Simulation summary

The (10-10) surface of hcp Ru (P63/mmc) (9.3 Å film) was studied in DFT-LDA, where its density of states within about 0.2 eV of the Fermi energy equals 1.264 states/eV per atom.